Calculated properties

Task: estimate the dielectric-dependent PBE0 result for the indium arsenide–GaScO3 interface (remark: a learned potential made the glass; this method failed its lab check).
Answer: computed Eg,ins 5.431 eV

Q: What does r2SCAN+rVV10 give for TiAlN2 (001) [rock salt (100)] deposited on tetracalcium trialuminate (100)?
A: The minimum distance across the interface d_min is 1.83 Å and the interfacial dipole is 1.26 eV.

Task: estimate the r2SCAN+rVV10 result for Ti3Ge (100) deposited on Nb3Se4 (10-10).
Answer: interface separation energy 2.35 J/m^2, minimum distance across the interface d_min 2.41 Å and Φ(Ti3Ge) − Φ(Nb3Se4) 0.28 eV

Q: What does r2SCAN+rVV10 give for platinum (111) deposited on tetraindium triselenide (010)?
A: The minimum distance across the interface d_min is 2.37 Å and the interfacial dipole is 1.43 eV.

Q: What does r2SCAN+rVV10 give for cobalt monosilicide (100) deposited on zinc gallate (100)?
A: The minimum distance across the interface d_min is 1.68 Å and the interfacial dipole is -1.11 eV.

Task: estimate the r²SCAN result for SrVO3 in contact with germanium (100).
Answer: interfacial energy γ -0.07 J/m^2

Q: What does r2SCAN+rVV10 with HSE06 band edges give for indium monoselenide (0001) [P6_3/mmc] covered by erbium (0001) (remark: this method failed a lab check: a barrier's change between two metals on one substrate; 4f levels left out)?
A: The φBn is 0.83 eV and the φBp is 0.29 eV.

Q: What does r2SCAN+rVV10 give for Cmcm CrB(010) on Pm-3m FeNi3(110)?
A: The minimum distance across the interface d_min is 1.88 Å.

Task: estimate the HSE06+SOC result for In0.0625Al0.9375P0.9375Sb0.0625/Ge on Ge(110) (remark: this method failed a lab check: barrier for electrons).
Answer: ΔEc (Ge relative to In0.0625Al0.9375P0.9375Sb0.0625) 0.173 eV

Task: estimate the r2SCAN+rVV10 result for titanium trisulfide monolayer/titanium disulfide.
Answer: unrelaxed work of separation W_sep 0.291 J/m^2, equilibrium interlayer distance deq 3.275 Å, contact work function 5.924 eV and change in vacuum level upon adsorption of the 2D material -0.337 eV

Task: estimate the r2SCAN with HSE06 band edges result for Pd2Si on AlGaSb2(001) (remark: this method failed a lab check: a barrier's change between two contacts on one III–V crystal; this method failed a lab check: a barrier's change between two nitrides or other such compounds on Si or Ge).
Answer: φBn 0.41 eV and φBp 0.44 eV

Q: What does HSE06+SOC give for GaSb/In0.375Al0.25Ga0.375As0.25Sb0.75 on InAs0.875P0.125(001)?
A: The ΔEv (GaSb relative to In0.375Al0.25Ga0.375As0.25Sb0.75) is 0.166 eV and the computed energy gap of GaSb is 0.627 eV.